DFT results

DFT (LDA) predicts that 1T-TiSe2 has an average DOS within approximately ±0.2 eV of the Fermi level of 0.311 states/eV per atom and a mean Fermi speed of 4.199 10⁵ m/s. DFT-PBE predicts that MgMn4O8 (space group R-3m) (spins alternating (11-20) planes) has a magnetic moment per atom of 0.14 μB/atom. DFT-PBEsol gives ordered InP0.6Sb0.4 (space group I-4m2) a GH of 25.67 GPa, a Young's modulus E in the Hill approximation of 66.64 GPa, a c11 of 95.56 GPa, a c12 of 26.69 GPa, a c13 of 43.26 GPa and a c33 of 77.47 GPa. MACE-MPA-0 (machine-learned potential) predicts that BaZrAu4Al4 (space group P4mm) (P = 6 GPa) has an average volume per atom of 19.5 Å3/atom. r2SCAN+rVV10 predicts that Ti4Ir5Ni (space group P4/mmm) has a spin polarization near the Fermi level of -19.93 %. B3PW91 predicts that Cu2S (space group Pn-3m) (biaxially strained by -3% in the (001) plane) has a theoretical energy gap of 2.49 eV. In the lab, unstrained Cu2S (P21/c) shows a band gap of 1.2 eV (indirect). DFT (LDA) gives ordered Mo0.75W0.25Te2 (space group Imm2) (remark: doubtful: it includes the strain energy of another functional's geometry) a formation energy per atom of -0.16 eV per atom. PET-MAD-S 1.6 (machine-learned potential) predicts that Na6SbBi (space group P-6m2) has an average volume per atom of 29.9 Å3/atom. MACE-MPA-0 (machine-learned potential) gives TaNbIn2Se4 (space group P-6m2) (at 4.5 GPa) an average volume per atom of 22.5 Å3/atom. DFT (LDA) gives Ru2NiAl3 (space group Pmmm) an average DOS within approximately ±0.4 eV of the Fermi level of 0.349 states/eV per atom. MACE-MPA-0 (machine-learned potential) predicts that CdZnHf2O6 (space group R3) has a GH of 35.10 GPa, a Young's modulus E in the Hill approximation of 97.26 GPa, a c11 of 259.1 GPa, a c12 of 136.0 GPa, a c13 of 80.16 GPa and a c33 of 194.3 GPa. DFT-PBEsol gives Ga2ScBN4 (space group Pm) an electron band mass of 0.28 m_0.